* ordered Na2AlScTe2.5Se1.5 (Cm): HSE average distance d_avg from Te to the 6 nearest atoms 2.996 Å, average distance d_avg from Se to the 6 nearest atoms 2.964 Å
* Sr3SeTeS (C2/m): HSE average distance d_avg from Te to the 6 nearest atoms 3.238 Å, average distance d_avg from S to the 6 nearest atoms 3.131 Å
* Bi3Sc6TeS2 (C2/m): r²SCAN average distance d_avg from Te to the 6 nearest atoms 2.910 Å, average distance d_avg from S to the 6 nearest atoms 2.689 Å
* SrMg5Te5Se (Cm): HSE average distance d_avg from Te to the 6 nearest atoms 3.023 Å, average distance d_avg from Se to the 6 nearest atoms 2.888 Å
* ordered Pb4SnSe3Te0.5S1.5 (Pm): GGA-PBEsol average distance d_avg from Te to the 6 nearest atoms 3.143 Å, average distance d_avg from S to the 6 nearest atoms 2.981 Å
* ordered Cd3SnS2Te1.5Se0.5 (Fmm2): r²SCAN average distance d_avg from Te to the 6 nearest atoms 3.003 Å
* SnHgPb2Te4 (P2/m): r²SCAN average distance d_avg from Te to the 6 nearest atoms 3.193 Å
* ordered Sc2CS0.5Te0.25Se0.25 (Imm2): r²SCAN average distance d_avg from Te to the 6 nearest atoms 2.874 Å
* ordered Pb2SnSTe0.5Se1.5 (Cm): GGA-PBEsol average distance d_avg from Te to the 6 nearest atoms 3.157 Å, average distance d_avg from Se to the 6 nearest atoms 3.033 Å
* ordered MgPb3Te2.5S0.5Se (P1): GGA-PBEsol average distance d_avg from Te to the 6 nearest atoms 3.155 Å
* Pb6STeSe4 (Cm): HSE average distance d_avg from Te to the 6 nearest atoms 3.203 Å, average distance d_avg from Se to the 6 nearest atoms 3.093 Å
* ordered SrS0.25Te0.5Se0.25 (Cmmm): HSE average distance d_avg from Te to the 6 nearest atoms 3.226 Å
* Sn2CdPbTe3Se (Pmmm): GGA-PBEsol average distance d_avg from Te to the 6 nearest atoms 3.116 Å
* BaCa4TeSe4 (C2/m): HSE average distance d_avg from Te to the 6 nearest atoms 3.147 Å, average distance d_avg from Se to the 6 nearest atoms 3.077 Å
* ordered Hf2Te0.25Se0.25S0.5 (Imm2): r²SCAN average distance d_avg from Te to the 6 nearest atoms 2.860 Å
* SnPb2STeSe (Cmcm): HSE average distance d_avg from Te to the 6 nearest atoms 3.172 Å